First-principles data

| formula | symmetry | functional | energy relative to the composition-weighted average of Hf2ZrNi4Si4 and Ti2ZrNi4Si4 in their Immm forms [meV atom⁻¹] |
|---|---|---|---|
| HfTiZrNi4Si4 | Imm2 | vdW-DF2 | 3.982 |